Relaxed structures from a DFT study of O on N's site at the threading edge (a-type) dislocation in GaN (P63mc)

They can include metastable forms and reference structures, such as a clean host or a free molecule. Learned potentials proposed many of the starting structures, and made any amorphous part.

The defect in the dipole's cell (Ga340N339O, charge +1), relaxed in r2SCAN:
680
Lattice="27.1075 0 -0.0001 1.6682 27.6389 -0.0003 0 0 10.3674" pbc="T T T"
Ga 19.44 0.189 0.002
Ga 22.796 0.189 0.001
Ga 16.039 0.355 0.003
Ga 26.209 0.359 0.001
Ga 2.514 0.547 0
Ga 12.649 0.544 -0.001
Ga 5.91 0.704 -0.001
Ga 19.638 11.181 -0.001
Ga 22.71 11.15 -0.001
Ga 21.182 13.914 0
Ga 24.23 13.951 0
Ga 22.713 16.62 0.004
Ga 19.713 16.755 0.003
Ga 16.759 17.051 0
Ga 21.301 19.302 0.025
Ga 18.419 19.801 0.011
Ga 15.406 19.983 0
Ga 2.951 20.056 0
Ga 12.324 20.114 -0.001
Ga 17.315 22.646 0.005
Ga 14.077 22.807 -0.001
Ga 22.789 25.038 0.017
Ga 19.278 25.249 0.013
Ga 26.274 25.258 0.006
Ga 15.897 25.422 0.001
Ga 2.576 25.453 0.001
Ga 5.932 25.595 -0.001
Ga 20.434 22.557 0.11
N 18.033 8.449 1.945
N 21.159 8.384 1.946
N 24.294 8.409 1.945
N 27.405 8.531 1.943
N 14.944 8.598 1.943
N 3.334 8.75 1.935
N 11.931 8.815 1.931
N 6.159 9.158 1.887
N 9.116 9.201 1.881
N 19.645 11.199 1.939
N 22.707 11.166 1.939
N 16.614 11.349 1.939
N 25.758 11.261 1.938
N 1.653 11.475 1.935
N 13.624 11.56 1.935
N 4.585 11.787 1.919
N 10.691 11.837 1.917
N 7.633 11.933 1.913
N 21.186 13.938 1.932
N 24.212 13.979 1.932
N 18.184 14.091 1.936
N 27.195 14.203 1.935
N 15.207 14.32 1.938
N 3.055 14.474 1.931
N 12.229 14.538 1.931
N 6.096 14.637 1.928
N 9.18 14.656 1.928
N 22.693 16.669 1.922
N 19.733 16.797 1.93
N 25.646 16.911 1.932
N 16.782 17.078 1.942
N 1.51 17.187 1.937
N 13.781 17.271 1.938
N 4.553 17.356 1.936
N 7.64 17.423 1.936
N 10.73 17.393 1.937
O 21.27 19.367 1.859
N 24.031 19.578 1.914
N 18.454 19.81 1.943
N 26.985 19.892 1.94
N 15.413 19.997 1.942
N 2.946 20.063 1.942
N 12.328 20.121 1.943
N 6.065 20.158 1.943
N 9.203 20.178 1.943
N 20.576 22.399 1.944
N 24.963 22.49 1.945
N 28.232 22.695 1.949
N 19.441 0.155 1.97
N 22.789 0.153 1.971
N 16.046 0.316 1.966
N 26.205 0.321 1.964
N 2.511 0.512 1.963
N 12.654 0.511 1.964
N 5.908 0.681 1.968
N 9.268 0.684 1.968
N 17.814 2.928 1.962
N 21.126 2.875 1.961
N 24.444 2.915 1.962
N 0.715 3.061 1.961
N 14.454 3.081 1.961
N 4.134 3.258 1.965
N 11.05 3.282 1.965
N 7.595 3.462 1.979
N 19.515 5.63 1.955
N 22.766 5.618 1.955
N 16.252 5.721 1.956
N 26.04 5.686 1.956
N 2.26 5.844 1.959
N 12.939 5.891 1.959
N 5.678 6.117 1.97
N 9.527 6.166 1.969
N 17.327 22.618 1.958
N 4.372 22.834 1.951
N 14.077 22.795 1.954
N 7.612 22.904 1.952
N 10.844 22.891 1.952
N 22.782 24.985 1.989
N 19.298 25.191 1.974
N 26.275 25.221 1.97
N 2.576 25.422 1.961
N 15.903 25.389 1.962
N 5.93 25.572 1.96
N 9.246 25.622 1.96
N 12.557 25.558 1.961
Ga 19.46 2.016 2.591
Ga 22.787 2.014 2.591
Ga 16.099 2.16 2.591
Ga 26.165 2.16 2.592
Ga 2.464 2.348 2.594
Ga 12.71 2.354 2.593
Ga 5.894 2.537 2.597
Ga 9.294 2.544 2.596
Ga 21.137 4.721 2.59
Ga 17.862 4.774 2.589
Ga 24.416 4.76 2.589
Ga 0.633 4.894 2.59
Ga 14.552 4.918 2.588
Ga 4.025 5.091 2.595
Ga 11.169 5.121 2.593
Ga 7.586 5.324 2.632
Ga 19.575 7.47 2.591
Ga 22.735 7.457 2.591
Ga 25.891 7.523 2.591
Ga 16.436 7.56 2.59
Ga 1.905 7.665 2.591
Ga 13.342 7.712 2.59
Ga 4.933 7.878 2.591
Ga 10.341 7.922 2.588
Ga 21.167 10.214 2.592
Ga 24.261 10.24 2.591
Ga 18.085 10.283 2.591
Ga 15.047 10.437 2.589
Ga 27.327 10.365 2.59
Ga 3.227 10.587 2.586
Ga 12.057 10.652 2.583
Ga 6.145 10.95 2.583
Ga 9.142 10.984 2.581
Ga 19.644 13.017 2.592
Ga 22.711 12.981 2.592
Ga 25.768 13.082 2.59
Ga 16.625 13.181 2.588
Ga 1.656 13.31 2.586
Ga 13.645 13.401 2.585
Ga 4.62 13.597 2.586
Ga 10.674 13.644 2.585
Ga 7.643 13.728 2.585
Ga 21.179 15.73 2.598
Ga 24.242 15.778 2.591
Ga 18.169 15.907 2.589
Ga 27.22 16.03 2.588
Ga 15.213 16.16 2.588
Ga 3.082 16.298 2.588
Ga 12.22 16.362 2.587
Ga 6.114 16.452 2.587
Ga 9.177 16.471 2.587
Ga 22.717 18.424 2.603
Ga 19.726 18.584 2.597
Ga 25.629 18.72 2.592
Ga 16.851 18.921 2.591
Ga 1.474 19.018 2.59
Ga 13.829 19.103 2.589
Ga 4.534 19.182 2.588
Ga 7.639 19.248 2.587
Ga 10.749 19.22 2.588
Ga 18.918 21.622 2.574
Ga 26.71 21.708 2.594
Ga 15.646 21.823 2.584
Ga 2.796 21.888 2.587
Ga 6.012 21.988 2.587
Ga 9.223 22.009 2.587
Ga 12.431 21.952 2.586
Ga 20.972 24.172 2.586
Ga 24.61 24.303 2.603
Ga 17.539 24.451 2.584
Ga 28.042 24.517 2.592
Ga 14.185 24.63 2.587
Ga 4.291 24.666 2.589
Ga 7.599 24.74 2.588
Ga 10.884 24.728 2.588
Ga 22.776 26.885 2.594
Ga 19.373 27.033 2.59
Ga 26.208 27.063 2.593
Ga 15.972 27.229 2.59
Ga 2.517 27.254 2.592
Ga 5.91 27.413 2.591
Ga 12.594 27.403 2.59
Ga 9.255 27.469 2.591
Ga 7.65 8.446 2.712
Ga 23.765 21.262 2.724
N 21.138 4.735 4.548
N 17.865 4.789 4.547
N 24.415 4.778 4.547
N 0.627 4.918 4.548
N 14.56 4.937 4.548
N 19.579 7.472 4.538
N 22.733 7.46 4.538
N 25.884 7.524 4.536
N 16.446 7.556 4.535
N 1.888 7.658 4.53
N 13.365 7.699 4.528
N 4.902 7.855 4.52
N 10.381 7.893 4.516
N 7.657 8.153 4.505
N 21.166 10.21 4.533
N 24.264 10.235 4.532
N 18.082 10.273 4.532
N 15.044 10.42 4.53
N 27.334 10.352 4.53
N 3.238 10.568 4.524
N 12.052 10.632 4.522
N 6.162 10.906 4.501
N 9.13 10.944 4.497
N 19.637 13.01 4.529
N 22.714 12.977 4.529
N 25.78 13.07 4.526
N 16.615 13.165 4.528
N 1.675 13.29 4.526
N 13.633 13.379 4.527
N 4.638 13.573 4.518
N 10.662 13.621 4.517
N 7.646 13.707 4.513
N 21.177 15.729 4.525
N 24.251 15.771 4.519
N 18.165 15.899 4.525
N 27.232 16.011 4.526
N 15.206 16.139 4.531
N 3.096 16.279 4.526
N 12.211 16.344 4.527
N 6.121 16.437 4.524
N 9.175 16.457 4.524
N 22.694 18.43 4.491
N 19.771 18.603 4.501
N 25.616 18.709 4.519
N 16.863 18.899 4.533
N 1.47 19.003 4.533
N 13.832 19.088 4.535
N 4.534 19.173 4.533
N 7.639 19.242 4.533
N 10.749 19.211 4.534
N 18.903 21.601 4.543
N 15.657 21.816 4.547
N 2.78 21.891 4.546
N 6.007 21.993 4.543
N 9.224 22.013 4.543
N 12.437 21.952 4.544
N 19.46 2.036 4.556
N 22.791 2.036 4.556
N 16.1 2.187 4.553
N 26.165 2.191 4.553
N 2.464 2.381 4.556
N 12.711 2.382 4.556
N 5.896 2.56 4.566
N 9.293 2.564 4.565
N 4.021 5.119 4.557
N 11.176 5.145 4.556
N 7.592 5.334 4.59
N 23.509 21.314 4.554
N 26.654 21.706 4.554
N 20.978 24.244 4.556
N 24.6 24.317 4.572
N 17.543 24.472 4.557
N 28.031 24.535 4.556
N 14.189 24.645 4.552
N 4.287 24.685 4.552
N 10.886 24.742 4.55
N 7.599 24.755 4.55
N 22.779 26.907 4.568
N 19.373 27.07 4.557
N 26.207 27.093 4.558
N 2.516 27.285 4.555
N 15.973 27.257 4.555
N 5.911 27.439 4.556
N 12.593 27.425 4.556
N 9.256 27.489 4.556
Ga 19.44 0.189 5.186
Ga 22.796 0.189 5.184
Ga 16.039 0.355 5.186
Ga 26.21 0.36 5.185
Ga 2.514 0.548 5.184
Ga 12.649 0.544 5.183
Ga 5.91 0.705 5.183
Ga 9.267 0.706 5.183
Ga 21.127 2.897 5.181
Ga 24.448 2.943 5.181
Ga 17.812 2.953 5.181
Ga 0.717 3.094 5.181
Ga 14.452 3.111 5.179
Ga 4.135 3.294 5.181
Ga 11.049 3.316 5.179
Ga 7.596 3.473 5.182
Ga 19.516 5.639 5.178
Ga 22.766 5.628 5.179
Ga 16.255 5.731 5.175
Ga 26.038 5.699 5.176
Ga 2.255 5.858 5.172
Ga 12.945 5.901 5.169
Ga 5.681 6.141 5.168
Ga 9.521 6.197 5.164
Ga 18.034 8.439 5.18
Ga 21.159 8.378 5.181
Ga 24.294 8.403 5.181
Ga 27.404 8.518 5.18
Ga 14.948 8.58 5.179
Ga 3.33 8.729 5.179
Ga 11.941 8.791 5.175
Ga 6.197 9.101 5.157
Ga 9.091 9.145 5.153
Ga 19.638 11.182 5.183
Ga 22.71 11.151 5.184
Ga 25.77 11.242 5.182
Ga 16.604 11.326 5.18
Ga 1.669 11.451 5.178
Ga 13.614 11.534 5.176
Ga 4.611 11.756 5.172
Ga 10.673 11.807 5.171
Ga 7.637 11.907 5.169
Ga 21.182 13.915 5.188
Ga 24.228 13.956 5.185
Ga 18.167 14.064 5.184
Ga 27.22 14.176 5.18
Ga 15.188 14.292 5.179
Ga 3.081 14.448 5.178
Ga 12.211 14.514 5.178
Ga 6.109 14.618 5.176
Ga 9.175 14.639 5.176
Ga 22.71 16.633 5.191
Ga 19.713 16.761 5.194
Ga 25.672 16.889 5.183
Ga 16.761 17.051 5.184
Ga 1.532 17.164 5.181
Ga 13.766 17.249 5.182
Ga 4.566 17.341 5.18
Ga 7.642 17.412 5.179
Ga 10.722 17.379 5.18
Ga 24.056 19.593 5.178
Ga 18.432 19.797 5.197
Ga 26.99 19.877 5.184
Ga 15.41 19.982 5.187
Ga 2.949 20.056 5.183
Ga 12.326 20.114 5.183
Ga 6.067 20.156 5.181
Ga 9.202 20.175 5.181
Ga 24.898 22.484 5.187
Ga 17.316 22.645 5.194
Ga 28.216 22.705 5.181
Ga 4.369 22.847 5.182
Ga 14.078 22.807 5.183
Ga 7.612 22.915 5.181
Ga 10.844 22.9 5.181
Ga 22.788 25.036 5.2
Ga 19.278 25.249 5.197
Ga 26.276 25.259 5.19
Ga 15.897 25.421 5.185
Ga 2.577 25.454 5.185
Ga 5.932 25.595 5.183
Ga 9.246 25.642 5.182
Ga 12.554 25.579 5.182
Ga 20.428 22.562 5.307
Ga 21.286 19.28 5.352
N 16.042 0.324 7.149
N 26.204 0.32 7.148
N 2.51 0.511 7.147
N 12.652 0.512 7.148
N 17.813 2.93 7.145
N 21.126 2.876 7.145
N 24.444 2.916 7.145
N 0.715 3.06 7.145
N 14.452 3.083 7.144
N 4.134 3.258 7.149
N 11.049 3.283 7.149
N 19.515 5.631 7.139
N 22.766 5.618 7.138
N 16.252 5.722 7.14
N 26.04 5.686 7.14
N 2.26 5.843 7.143
N 12.938 5.892 7.142
N 21.159 8.385 7.13
N 24.294 8.41 7.129
N 18.033 8.45 7.129
N 27.405 8.53 7.127
N 14.944 8.598 7.126
N 3.334 8.75 7.118
N 11.93 8.815 7.114
N 6.16 9.158 7.07
N 9.116 9.201 7.064
N 19.645 11.201 7.123
N 22.707 11.168 7.123
N 16.614 11.349 7.123
N 25.759 11.259 7.121
N 1.654 11.473 7.119
N 13.624 11.56 7.118
N 4.586 11.786 7.103
N 10.691 11.837 7.101
N 7.633 11.932 7.096
N 21.186 13.943 7.118
N 24.215 13.977 7.116
N 18.183 14.093 7.121
N 27.199 14.198 7.118
N 15.205 14.318 7.121
N 3.057 14.473 7.115
N 12.228 14.538 7.115
N 6.097 14.636 7.111
N 9.18 14.656 7.111
N 22.706 16.667 7.106
N 19.725 16.81 7.12
N 25.659 16.902 7.116
N 16.775 17.076 7.125
N 1.516 17.185 7.121
N 13.778 17.27 7.122
N 4.555 17.356 7.12
N 7.64 17.423 7.119
N 10.728 17.393 7.12
N 24.087 19.558 7.094
N 18.416 19.815 7.124
N 27.002 19.889 7.123
N 15.402 19.996 7.127
N 2.953 20.064 7.124
N 12.324 20.121 7.127
N 6.067 20.159 7.126
N 9.202 20.178 7.126
N 20.541 22.457 7.135
N 24.937 22.477 7.144
N 17.321 22.623 7.145
N 28.224 22.693 7.136
N 4.37 22.834 7.136
N 14.074 22.796 7.138
N 7.611 22.904 7.136
N 10.843 22.891 7.136
N 2.574 25.42 7.145
N 15.9 25.392 7.146
N 5.929 25.571 7.144
N 9.245 25.623 7.144
N 12.556 25.559 7.144
N 19.44 0.159 7.154
N 22.79 0.154 7.154
N 5.908 0.681 7.151
N 9.267 0.685 7.152
N 7.595 3.462 7.163
N 5.678 6.116 7.154
N 9.527 6.167 7.152
N 21.296 19.527 7.15
N 22.777 24.993 7.172
N 19.288 25.213 7.158
N 26.27 25.217 7.155
Ga 18.92 21.615 7.749
Ga 19.461 2.018 7.775
Ga 22.788 2.015 7.775
Ga 16.097 2.164 7.775
Ga 26.164 2.159 7.776
Ga 2.464 2.348 7.778
Ga 12.709 2.355 7.776
Ga 5.894 2.537 7.78
Ga 9.294 2.544 7.779
Ga 21.137 4.722 7.773
Ga 17.862 4.776 7.773
Ga 24.417 4.76 7.773
Ga 0.633 4.894 7.774
Ga 14.551 4.92 7.772
Ga 4.025 5.09 7.779
Ga 11.169 5.121 7.776
Ga 7.586 5.324 7.816
Ga 19.575 7.471 7.774
Ga 22.735 7.457 7.774
Ga 25.891 7.523 7.774
Ga 16.436 7.561 7.774
Ga 1.906 7.664 7.775
Ga 13.341 7.713 7.773
Ga 4.933 7.878 7.775
Ga 10.341 7.922 7.771
Ga 21.167 10.215 7.775
Ga 24.261 10.241 7.775
Ga 18.085 10.284 7.775
Ga 15.047 10.438 7.772
Ga 27.328 10.364 7.774
Ga 3.228 10.586 7.769
Ga 12.057 10.651 7.767
Ga 6.145 10.95 7.767
Ga 9.142 10.984 7.765
Ga 19.644 13.021 7.774
Ga 22.711 12.985 7.774
Ga 25.769 13.081 7.773
Ga 16.625 13.183 7.772
Ga 1.659 13.307 7.769
Ga 13.644 13.4 7.768
Ga 4.621 13.596 7.77
Ga 10.674 13.643 7.769
Ga 7.644 13.728 7.768
Ga 21.18 15.746 7.771
Ga 24.245 15.78 7.773
Ga 18.171 15.917 7.77
Ga 27.227 16.024 7.771
Ga 15.21 16.158 7.771
Ga 3.086 16.297 7.771
Ga 12.218 16.361 7.771
Ga 6.115 16.451 7.771
Ga 9.177 16.471 7.771
Ga 22.69 18.455 7.76
Ga 19.773 18.642 7.761
Ga 25.648 18.71 7.777
Ga 16.846 18.918 7.773
Ga 1.483 19.017 7.773
Ga 13.824 19.103 7.772
Ga 4.537 19.182 7.772
Ga 7.639 19.248 7.771
Ga 10.747 19.22 7.771
Ga 26.694 21.7 7.775
Ga 15.645 21.822 7.765
Ga 2.792 21.887 7.77
Ga 6.011 21.988 7.77
Ga 9.222 22.009 7.77
Ga 12.429 21.952 7.769
Ga 20.958 24.2 7.774
Ga 24.6 24.296 7.786
Ga 17.539 24.454 7.766
Ga 28.038 24.515 7.775
Ga 14.184 24.631 7.771
Ga 4.29 24.665 7.772
Ga 7.599 24.74 7.772
Ga 10.883 24.728 7.772
Ga 22.776 26.889 7.776
Ga 19.367 27.046 7.774
Ga 26.205 27.06 7.776
Ga 15.971 27.231 7.774
Ga 2.516 27.253 7.776
Ga 5.909 27.413 7.775
Ga 12.593 27.404 7.774
Ga 9.255 27.469 7.775
Ga 7.651 8.446 7.895
Ga 23.703 21.229 7.881
N 19.46 2.037 9.74
N 22.791 2.036 9.74
N 16.099 2.187 9.737
N 26.165 2.19 9.737
N 2.464 2.381 9.74
N 12.711 2.382 9.74
N 5.896 2.56 9.749
N 9.293 2.564 9.749
N 21.138 4.735 9.731
N 17.865 4.789 9.731
N 24.415 4.778 9.731
N 0.627 4.918 9.732
N 14.56 4.937 9.731
N 4.021 5.119 9.741
N 11.176 5.145 9.74
N 19.579 7.472 9.722
N 22.733 7.46 9.722
N 25.884 7.524 9.719
N 16.446 7.556 9.718
N 1.889 7.658 9.713
N 13.365 7.699 9.712
N 4.902 7.855 9.703
N 10.381 7.893 9.699
N 7.657 8.153 9.689
N 21.166 10.21 9.717
N 24.264 10.234 9.716
N 18.081 10.273 9.716
N 15.044 10.42 9.713
N 27.335 10.351 9.713
N 3.239 10.568 9.708
N 12.052 10.632 9.706
N 6.163 10.906 9.685
N 9.13 10.943 9.681
N 19.637 13.009 9.712
N 22.714 12.976 9.712
N 25.783 13.067 9.71
N 16.614 13.164 9.712
N 1.676 13.289 9.71
N 13.632 13.379 9.711
N 4.638 13.572 9.702
N 10.662 13.621 9.7
N 7.647 13.707 9.696
N 21.177 15.729 9.704
N 24.257 15.766 9.704
N 18.163 15.899 9.709
N 27.235 16.01 9.71
N 15.205 16.138 9.715
N 3.097 16.279 9.71
N 12.21 16.343 9.711
N 6.121 16.437 9.708
N 9.175 16.457 9.708
N 22.734 18.41 9.686
N 19.748 18.602 9.703
N 25.629 18.707 9.71
N 16.857 18.898 9.72
N 1.475 19.003 9.717
N 13.829 19.088 9.719
N 4.535 19.173 9.717
N 7.639 19.242 9.717
N 10.748 19.211 9.718
N 23.477 21.3 9.734
N 18.902 21.598 9.726
N 26.644 21.703 9.735
N 15.656 21.816 9.731
N 2.777 21.891 9.729
N 6.006 21.993 9.727
N 9.224 22.013 9.727
N 12.437 21.952 9.728
N 20.975 24.249 9.748
N 17.543 24.473 9.74
N 28.029 24.535 9.74
N 14.189 24.645 9.736
N 4.286 24.685 9.735
N 10.885 24.742 9.734
N 7.598 24.755 9.734
N 19.372 27.071 9.743
N 26.206 27.091 9.742
N 2.515 27.285 9.739
N 15.973 27.257 9.739
N 5.911 27.438 9.74
N 12.593 27.425 9.74
N 9.256 27.489 9.74
N 7.591 5.334 9.774
N 24.595 24.314 9.754
N 22.779 26.908 9.752
Ga 9.521 6.197 10.348
Ga 6.197 9.101 10.341
Ga 9.091 9.145 10.336
Ga 9.267 0.706 10.366
Ga 21.127 2.897 10.365
Ga 24.448 2.943 10.364
Ga 17.812 2.953 10.364
Ga 0.716 3.094 10.364
Ga 14.452 3.111 10.363
Ga 4.135 3.293 10.364
Ga 11.049 3.316 10.363
Ga 7.596 3.473 10.365
Ga 19.516 5.639 10.362
Ga 22.766 5.628 10.362
Ga 16.255 5.73 10.359
Ga 26.038 5.699 10.36
Ga 2.255 5.858 10.356
Ga 12.944 5.901 10.353
Ga 5.681 6.141 10.352
Ga 18.034 8.439 10.364
Ga 21.159 8.377 10.364
Ga 24.294 8.402 10.364
Ga 27.404 8.517 10.364
Ga 14.948 8.58 10.362
Ga 3.33 8.729 10.362
Ga 11.941 8.79 10.359
Ga 25.771 11.24 10.366
Ga 16.603 11.326 10.364
Ga 1.669 11.45 10.362
Ga 13.614 11.534 10.36
Ga 4.611 11.756 10.356
Ga 10.673 11.807 10.355
Ga 7.637 11.906 10.353
Ga 18.166 14.063 10.365
Ga 27.221 14.175 10.363
Ga 15.187 14.291 10.363
Ga 3.081 14.448 10.361
Ga 12.21 14.514 10.361
Ga 6.109 14.618 10.36
Ga 9.175 14.638 10.359
Ga 25.674 16.886 10.365
Ga 1.534 17.164 10.364
Ga 13.765 17.249 10.365
Ga 4.567 17.341 10.364
Ga 7.643 17.412 10.363
Ga 10.722 17.379 10.364
Ga 24.073 19.592 10.355
Ga 26.998 19.879 10.366
Ga 6.068 20.156 10.365
Ga 9.202 20.175 10.365
Ga 24.884 22.478 10.356
Ga 28.211 22.704 10.362
Ga 4.368 22.847 10.365
Ga 7.611 22.915 10.365
Ga 10.844 22.901 10.365
Ga 9.246 25.642 10.366
Ga 12.554 25.58 10.366
